{"formula": "KRb5Cu2Br4", "sg": "C2/m", "xc": "HSE06 hybrid DFT", "calculated smallest direct gap [eV]": 2.550, "shear modulus (Hill average) [GPa]": 5.68, "Young's modulus (Hill average) [GPa]": 14.39, "Poisson's ratio (Hill average)": 0.266, "longitudinal speed of sound in a polycrystal [km/s]": 2.463, "transverse speed of sound in a polycrystal [km/s]": 1.390}